At the r2SCAN+rVV10 level, neutral interstitial iodine in NiNaO6I [P312] (27-atom simulation cell, with respect to the elemental phases) (remark: doubtful: it includes the strain energy of another functional's geometry) shows a defect formation energy of 2.69 eV. At the r2SCAN meta-GGA level, the neutral tungsten vacancy (site 1 of 2) in CoRu5W2 [Amm2] (32-atom simulation cell, with respect to the elemental phases) shows a defect formation energy of 3.42 eV. At the DFT (PBEsol) level, the neutral selenium vacancy (next to 2 Cu and 2 Rh) in RhCu2Se4 [P2/m] (28-atom simulation cell, with respect to the elemental phases) shows a defect formation energy of 2.05 eV. At the DFT (PBEsol) level, neutral antisite copper on the magnesium sublattice (next to 5 Cu and 3 Ir) in Cu2IrMg3 [P-3m1] (48-atom simulation cell, with respect to the elemental phases) shows a defect formation energy of 0.66 eV. At the PET-OMAD-S (machine-learned potential) level, the neutral silver vacancy (site 3 of 3) in Al5Ag3 [P4mm] (supercell of 32 atoms, under aluminum-rich conditions) shows a defect formation energy of 0.69 eV. At the OFR2 level, neutral interstitial indium in In4PtSr [P21/m] (24-atom simulation cell, with respect to the elemental phases) (remark: doubtful: it includes the strain energy of another functional's geometry) shows a defect formation energy of 1.69 eV. At the DFT (PBEsol) level, the neutral germanium vacancy in full-Heusler Co2CrGe (32-atom simulation cell, with respect to the elemental phases) shows a defect formation energy of 3.31 eV. According to DFT (PBEsol), the neutral palladium vacancy (8-fold site) in Bi2Pd4Sr3Sb2 [P-3m1] (44-atom simulation cell, with respect to the elemental phases) has a defect formation energy of 0.70 eV. According to DFT (PBEsol), the neutral oxygen vacancy (next to 2 Ti) in SnTi2Ba3O9 [P-3m1] (30-atom simulation cell, with respect to the elemental phases) has a defect formation energy of 5.81 eV. According to HSE06 hybrid DFT, neutral nitrogen at an interstitial site in Au6Si [P4/mmm] (supercell of 28 atoms, under silicon-rich conditions) (remark: doubtful: it includes the strain energy of another functional's geometry) has a defect formation energy of 2.59 eV. According to HSE06 hybrid DFT, a neutral Al vacancy (next to 5 Ni and 3 Ru) in RuNi2Al3 [P-3m1] (36-atom cell, from the pure elements) (remark: doubtful: it includes the strain energy of another functional's geometry) has a defect formation energy of 2.81 eV. According to HSE06 hybrid DFT, the neutral hydrogen vacancy in BiMgBaH [P3m1] (32-atom simulation cell, with respect to the elemental phases) (remark: doubtful: it includes the strain energy of another functional's geometry) has a defect formation energy of 1.00 eV. According to r2SCAN+D3(BJ), the neutral sulfur vacancy (next to 3 Ti) in ordered Hf0.5Ti0.5S2 [P21/m] (36-atom simulation cell, with respect to the elemental phases) has a defect formation energy of 2.25 eV. According to r2SCAN+rVV10, the neutral niobium vacancy (site 2 of 2) in Co9WNb2 [R3m] (36-atom simulation cell, with respect to the elemental phases) (remark: doubtful: it includes the strain energy of another functional's geometry) has a defect formation energy of 2.47 eV. According to HSE06 hybrid DFT, a neutral B vacancy (4-fold site) in IrB3 [P-6m2] (72-atom cell, Ir-rich) (remark: doubtful: it includes the strain energy of another functional's geometry) has a defect formation energy of 0.34 eV. According to DFT-LDA, neutral antisite palladium on the silver sublattice in ZnAgPd2 [Fm-3m] (32-atom simulation cell, with respect to the elemental phases) (remark: doubtful: it includes the strain energy of another functional's geometry) has a defect formation energy of 0.18 eV. At the r2SCAN meta-GGA level, neutral krypton at an interstitial site in Li2RbSbSe4 [I-42m] (64-atom simulation cell, with respect to the elemental phases) shows a defect formation energy of 1.44 eV. At the r2SCAN+SOC level, neutral antisite hafnium on the platinum sublattice (site 1 of 3) in Ga3Pt4HfCa2 [P-4m2] (30-atom simulation cell, with respect to the elemental phases) (remark: doubtful: it includes the strain energy of another functional's geometry) shows a defect formation energy of 1.71 eV. According to HSE06 hybrid DFT, a neutral Al-on-Sc antisite (site 2 of 2) in Sc3InAl2N6 [P-3m1] (48-atom cell, from the pure elements) (remark: doubtful: it includes the strain energy of another functional's geometry) has a defect formation energy of 2.10 eV. At the r2SCAN+SOC level, the neutral boron vacancy (site 2 of 6) in B8N3P4As [Pmm2] (64-atom simulation cell, with respect to the elemental phases) shows a defect formation energy of 2.32 eV. At the PET-MAD-S 1.6 (machine-learned potential) level, a neutral Zn vacancy in YRhZn4 [F-43m] (24-atom cell, from the pure elements) (remark: doubtful: the cell isn't fully relaxed) shows a defect formation energy of 0.71 eV. At the revTPSS level, neutral lithium at an interstitial site in Pt2SnZrS8 [P3m1] (36-atom simulation cell, with respect to the elemental phases) (remark: doubtful: it includes the strain energy of another functional's geometry) shows a defect formation energy of -1.75 eV. At the r2SCAN meta-GGA level, neutral interstitial tellurium in ordered WSe0.5Te1.5 [P-3m1] (48-atom simulation cell, with respect to the elemental phases) (remark: doubtful: it includes the strain energy of another functional's geometry) shows a defect formation energy of 2.82 eV. At the PET-OMat-S (machine-learned potential) level, neutral antisite niobium on the aluminum sublattice (next to 6 Al and 6 Ti) in AlNbTiN [P-6m2] (32-atom simulation cell, with respect to the elemental phases) shows a defect formation energy of 0.93 eV. At the HSE06 hybrid DFT level, the neutral arsenic vacancy (site 2 of 3) in Al6GaP4As3 [R3m] (42-atom simulation cell, with respect to the elemental phases) (remark: doubtful: it includes the strain energy of another functional's geometry) shows a defect formation energy of 4.56 eV. At the DFT-LDA level, neutral antisite hafnium on the niobium sublattice in NbHf3C2Si2 [P3m1] (32-atom simulation cell, with respect to the elemental phases) (remark: doubtful: it includes the strain energy of another functional's geometry) shows a defect formation energy of -0.63 eV. According to DFT-LDA, the neutral bismuth vacancy (6-fold site) in ikunolite (Bi4S3) (supercell of 28 atoms, under bismuth-rich conditions) (remark: doubtful: it includes the strain energy of another functional's geometry) has a defect formation energy of 1.52 eV. According to DFT (PBEsol), neutral hydrogen at an interstitial site in La2LiSbO6 [P21/c] (40-atom simulation cell, with respect to the elemental phases) has a defect formation energy of 1.80 eV. At the HSE06 hybrid DFT level, the neutral nitrogen vacancy (next to 3 In and 1 Sc) in ordered Sc0.2In0.6Ga0.2N [R3m] (30-atom simulation cell, with respect to the elemental phases) (remark: doubtful: it includes the strain energy of another functional's geometry) shows a defect formation energy of 1.98 eV. According to r2SCAN meta-GGA, the neutral iridium vacancy (site 3 of 4) in Ir9Ta2Zr [P4/mmm] (24-atom simulation cell, with respect to the elemental phases) has a defect formation energy of 3.44 eV. At the r2SCAN meta-GGA level, the neutral gallium vacancy (site 6 of 6) in AlGa6As4Sb3 [Cm] (42-atom simulation cell, with respect to the elemental phases) (remark: doubtful: it includes the strain energy of another functional's geometry) shows a defect formation energy of 2.94 eV. At the DFT-LDA level, a neutral N interstitial in Sb8Te3 [C2/m] (33-atom cell, Sb-rich) (remark: doubtful: it includes the strain energy of another functional's geometry) shows a defect formation energy of 1.80 eV.